ordered Na2MgSe1.5S0.5 (Fmm2) | PBEsol+D3(BJ) | energy of mixing from Na2MgSe2 and Na2MgS2 in the P-4m2 structure: 0.603 meV/atom